Computed values

With DFT-r2SCAN, we obtain for CsRbO [R3̄m] a net magnetization of 0.00 μB/atom.